4H-silicon carbide, boron–vacancy defect pair (B(Si)–V(C)), on the hexagonal site of C and the quasi-cubic site of Si, net spin 1 μB at charge 0 and 0 μB at charge -1 by DD-r2SCAN (remark: such values missed their lab check) -> E_rel (q = 0, from the q = -1 geometry) 0.55 eV, dimensionless Huang–Rhys coupling constant S for the defect relaxing in charge state 0 from its charge -1 geometry 15, effective harmonic phonon energy of the q = 0 potential energy curve in the 0/-1 configuration coordinate diagram 33 meV, E_rel (q = -1, from the q = 0 geometry) 0.40 eV, dimensionless Huang–Rhys coupling constant S for the defect relaxing in charge state -1 from its charge 0 geometry 9.7, effective harmonic phonon energy of the q = -1 potential energy curve in the 0/-1 configuration coordinate diagram 35 meV
β-silicon nitride (space group P63/m), carbon–hydrogen defect pair (C(Si)–H(i)), net spin 1 μB at charge 0 and 0 μB at charge -1, in a metastable form at charge -1 by r2SCAN (remark: one charge is never the lowest (negative U); it has rearranged away from the named sites; such values missed their lab check) -> E_rel (q = 0, from the q = -1 geometry) 1.97 eV, dimensionless Huang–Rhys coupling constant S for the defect relaxing in charge state 0 from its charge -1 geometry 26, effective harmonic phonon energy of the q = 0 potential energy curve in the 0/-1 configuration coordinate diagram 71 meV, E_rel (q = -1, from the q = 0 geometry) 1.34 eV, dimensionless Huang–Rhys coupling constant S for the defect relaxing in charge state -1 from its charge 0 geometry 28, effective harmonic phonon energy of the q = -1 potential energy curve in the 0/-1 configuration coordinate diagram 44 meV
monoclinic hafnia, copper interstitial (Cu(i)), net spin 0 μB at charge +1 and 1 μB at charge 0 by HSE06 (remark: one charge is never the lowest (negative U); such values missed their lab check) -> E_rel (q = +1, from the q = 0 geometry) 1.25 eV, dimensionless Huang–Rhys coupling constant S for the defect relaxing in charge state +1 from its charge 0 geometry 35, effective harmonic phonon energy of the q = +1 potential energy curve in the +1/0 configuration coordinate diagram 31 meV, effective harmonic phonon energy of the q = 0 potential energy curve in the +1/0 configuration coordinate diagram 28 meV
hexagonal gallium(III) nitride, rhenium-for-gallium substitution (Re(Ga)), net spin 2 μB at charge +2 and 1 μB at charge +1 by r2SCAN (remark: such values missed their lab check) -> E_rel (q = +2, from the q = +1 geometry) 0.54 eV, dimensionless Huang–Rhys coupling constant S for the defect relaxing in charge state +2 from its charge +1 geometry 16, effective harmonic phonon energy of the q = +2 potential energy curve in the +2/+1 configuration coordinate diagram 28 meV, E_rel (q = +1, from the q = +2 geometry) 0.49 eV, dimensionless Huang–Rhys coupling constant S for the defect relaxing in charge state +1 from its charge +2 geometry 14, effective harmonic phonon energy of the q = +1 potential energy curve in the +2/+1 configuration coordinate diagram 27 meV
IGZO (space group P2/m), lithium–vacancy defect pair (Li(Zn)–V(In)), with its cations ordered, on the In site with 6 O neighbours at a mean 2.19 Å, net spin 2 μB at charge 0 and 1 μB at charge -1 by r2SCAN (remark: the same atoms are lower as another defect; from an extrapolated curve; such values missed their lab check) -> E_rel (q = 0, from the q = -1 geometry) 0.40 eV, dimensionless Huang–Rhys coupling constant S for the defect relaxing in charge state 0 from its charge -1 geometry 10
c-silicon, manganese interstitial (Mn(i)), net spin 5 μB at charge +2 and 4 μB at charge +1 by HISS (remark: such values missed their lab check) -> E_rel (q = +2, from the q = +1 geometry) 0.09 eV, dimensionless Huang–Rhys coupling constant S for the defect relaxing in charge state +2 from its charge +1 geometry 3.1, effective harmonic phonon energy of the q = +2 potential energy curve in the +2/+1 configuration coordinate diagram 30 meV, E_rel (q = +1, from the q = +2 geometry) 0.08 eV, dimensionless Huang–Rhys coupling constant S for the defect relaxing in charge state +1 from its charge +2 geometry 2.8, effective harmonic phonon energy of the q = +1 potential energy curve in the +2/+1 configuration coordinate diagram 30 meV
alpha-aluminum oxide, ruthenium interstitial (Ru(i)), net spin 1 μB at charge +3 and 0 μB at charge +2, in a metastable form at charge +3 by HISS (remark: such values missed their lab check) -> E_rel (q = +3, from the q = +2 geometry) 1.16 eV, dimensionless Huang–Rhys coupling constant S for the defect relaxing in charge state +3 from its charge +2 geometry 13, effective harmonic phonon energy of the q = +3 potential energy curve in the +3/+2 configuration coordinate diagram 81 meV, E_rel (q = +2, from the q = +3 geometry) 1.18 eV, dimensionless Huang–Rhys coupling constant S for the defect relaxing in charge state +2 from its charge +3 geometry 13, effective harmonic phonon energy of the q = +2 potential energy curve in the +3/+2 configuration coordinate diagram 82 meV
diamond (carbon), substitutional molybdenum (Mo(C)), net spin 2 μB at charge 0 and 1 μB at charge -1 by r2SCAN (remark: such values missed their lab check) -> E_rel (q = 0, from the q = -1 geometry) 0.03 eV, dimensionless Huang–Rhys coupling constant S for the defect relaxing in charge state 0 from its charge -1 geometry 0.34, effective harmonic phonon energy of the q = 0 potential energy curve in the 0/-1 configuration coordinate diagram 84 meV, E_rel (q = -1, from the q = 0 geometry) 0.03 eV, dimensionless Huang–Rhys coupling constant S for the defect relaxing in charge state -1 from its charge 0 geometry 0.33, effective harmonic phonon energy of the q = -1 potential energy curve in the 0/-1 configuration coordinate diagram 84 meV